Task: estimate the r²SCAN + T-matrix and Boltzmann transport result for a Re_C center in zinc-blende SiC (charge +1, 2 unpaired electrons, Re relaxed off the site, no free-carrier scattering, 1e20 defects/cm³) (remark: this method missed its lab check on dopants that give free carriers; the defect's scattering is probably a little low; leaves out scattering by the defect's spin or reorientation).
Answer: phonon thermal conductivity at room temperature with defect-induced force-constant changes but no mass difference 267 W m-1 K-1

Q: What does PBEsol (partly with r²SCAN force constants) + T-matrix and Boltzmann transport give for a Nb_Ga center in beta-Ga₂O₃ (C2/m, monoclinic) (octahedral Ga site, charge +1, 1 unpaired electron, no free-carrier scattering, 1e20 defects/cm³, averaged over directions) (remark: the same calculation in r2SCAN missed its lab check on dopants that give free carriers; leaves out scattering by the defect's spin or reorientation)?
A: The lattice thermal conductivity at room temperature with defect scattering from the mass difference only is 16.8 W m-1 K-1.

Q: What does PBEsol (partly with r²SCAN force constants) + T-matrix and Boltzmann transport give for Na on Ga's site in ZnInGaO4 (R3m) (ordered model, charge -2, no free-carrier scattering, 1e20 defects/cm³) (remark: the same calculation in r2SCAN missed its lab check on dopants that give free carriers; the defect's scattering is probably a little low; the real, disordered material conducts heat much less well)?
A: The κph(300 K) along c is 14.6 W m-1 K-1.

Q: What does HSE06 (partly with r²SCAN force constants) + T-matrix and Boltzmann transport give for Bi on In's site in bixbyite In2O3 (Ia-3) (C2-symmetric In site, charge +2, no free-carrier scattering) (remark: the same calculation in r2SCAN missed its lab check on dopants that give free carriers; the defect's scattering is probably a little low)?
A: The lattice thermal conductivity κL (300 K, 1e17 defects/cm³) is 12.8 W m-1 K-1, the phononic thermal conductivity at room temperature with 1 × 10¹⁸ defects per cubic centimeter is 12.7 W m-1 K-1, the lattice heat conductivity for 1 × 10¹⁹ defects per cubic centimeter at room temperature is 12.6 W m-1 K-1, the κ_latt(300 K) at a defect concentration of 1×10²⁰ cm⁻³ is 11.7 W m-1 K-1 and the κL at room temperature with 1 × 10²¹ defects/cm³ is 8.19 W m-1 K-1.

Task: estimate the r²SCAN + T-matrix and Boltzmann transport result for Bi on Al's site in alpha-Al2O3 (charge +2, no free-carrier scattering, averaged over directions) (remark: this method missed its lab check on dopants that give free carriers; the defect's scattering is probably a little low; may not be converged in the phonon mesh).
Answer: lattice thermal conductivity κL (300 K, 1e17 defects/cm³) 39.5 W m-1 K-1, phononic thermal conductivity at room temperature with 1 × 10¹⁸ defects per cubic centimeter 39.0 W m-1 K-1, lattice heat conductivity for 1 × 10¹⁹ defects per cubic centimeter at room temperature 35.8 W m-1 K-1, κ_latt(300 K) at a defect concentration of 1×10²⁰ cm⁻³ 24.8 W m-1 K-1 and κL at room temperature with 1 × 10²¹ defects/cm³ 9.71 W m-1 K-1